Calculated properties

- t-Hf0.5Zr0.5O2 (101) slab in vacuum (P42/nmc, 6 cation layers), Miller indices referred to a 3.6 × 3.6 × 5.2 Å cell, Hf and Zr alternating plane by plane, unpassivated, 2 Sc on Hf sites and 1 O vacancy per 45 Å² surface cell, dopants in the central layers: r2SCAN+rVV10 (remark: not checked against measurements; the doped film is only metastable; includes a rearrangement of a face) Sc substitution energy, bixbyite-structure Sc2O3 consumed and monoclinic HfO2 produced 0.381 eV per Sc, magnitude of the doping-induced change in the vacuum-level step 0.35 eV